{"formula": "cubic LaB6(111)/tetragonal InGaAs2(100) [zincblende (110)]", "xc": "r²SCAN+rVV10", "remark": "this method failed a lab check: work of separation", "interfacial work of separation [J m⁻²]": 0.70}
{"formula": "P63/mmc WS2(0001) on R3m MoS2(0001)", "xc": "r²SCAN+rVV10 with HSE06 band edges", "VBM of WS2 relative to MoS2 [eV]": 0.23, "CBM of WS2 relative to MoS2 [eV]": 0.33}
{"formula": "CuZn(110) in contact with scheelite-structured CaWO4(001)", "xc": "r²SCAN+rVV10", "remark": "this method failed a lab check: a work of adhesion's change between two substrates", "interfacial work of separation [J m⁻²]": 0.43, "work of adhesion Wad (at most 2γ_metal) [J m⁻²]": 0.43, "Young contact angle θY [deg]": 137}
{"formula": "InAs/In0.5625Al0.4375As0.5625Sb0.4375 on GaSb(001)", "xc": "HSE06 + spin-orbit coupling", "CBM of In0.5625Al0.4375As0.5625Sb0.4375 relative to InAs [eV]": 0.757, "VBM of InAs relative to In0.5625Al0.4375As0.5625Sb0.4375 [eV]": -0.123, "calculated energy gap of InAs [eV]": 0.263, "calculated energy gap of In0.5625Al0.4375As0.5625Sb0.4375 [eV]": 0.896}
{"formula": "film of rhombohedral NaTmS2(0001) on orthorhombic Sr2PdO3(001)", "xc": "r²SCAN+rVV10 with HSE06 band edges", "remark": "4f levels left out", "VBM of NaTmS2 relative to Sr2PdO3 [eV]": -0.88, "CBM of NaTmS2 relative to Sr2PdO3 [eV]": 0.26}
{"formula": "F-43m GaSb(110) on I-42d AgAlTe2(110), fit 3", "xc": "HSE06 hybrid DFT", "remark": "this method missed its lab check", "VBM of GaSb relative to AgAlTe2 [eV]": 0.80, "CBM of GaSb relative to AgAlTe2 [eV]": -0.51}
{"formula": "Bi in place of N at the interface of AlN on GaN(0001)", "case": "2.85×10¹⁴ per cm²", "xc": "r2SCAN meta-GGA", "segregation energy from bulk GaN [eV]": 0.01, "segregation energy from bulk AlN [eV]": -2.09, "partition energy in AlN relative to GaN [eV]": 2.10}
{"formula": "largely disordered Ba3Zr/a-ZrO2 interface, with 7 O/nm² at the interface", "xc": "r2SCAN meta-GGA", "remark": "a learned potential made the glass", "work function Φ of the detached electrode [eV]": 2.651}
{"formula": "Im-3m Mo(110) on I-42d AgAlTe2(110)", "xc": "r²SCAN+rVV10", "shortest nearest-neighbor distance across the interface [Å]": 2.58, "interface dipole barrier [eV]": 0.44}
{"formula": "crystalline MoW/a-HfO2 interface, with 2 O/nm² at the interface", "xc": "r2SCAN meta-GGA", "remark": "a learned potential made the glass", "work function Φ of the detached electrode [eV]": 4.962, "W_sep (unrelaxed) [J m⁻²]": 2.726}
{"formula": "K on 4H-SiC(0001)", "xc": "r²SCAN with HSE06 band edges", "remark": "this method failed its lab check", "n-type SBH [eV]": 0.77, "p-type SBH [eV]": 2.37}
{"formula": "I41/amd HfSiO4(110) on Fm-3m TiN(100)", "xc": "r²SCAN+rVV10", "remark": "this method missed its lab check", "out-of-plane ε∞ of the film": 3.67}